Computed values

1. Co3Fe5 (C2/m), -2.4% biaxial strain in the (001) plane: MEAM (force field) total energy per atom referenced to zero strain 14.81 meV per atom, mean in-plane stress (negative in compression) -8.772 GPa
2. nickel disilicide (Fm-3m), -1.5% biaxial strain in the (001) plane: PET-MAD-S 1.6 (machine-learned potential) total energy per atom referenced to zero strain 5.266 meV per atom, mean in-plane stress (negative in compression) -4.327 GPa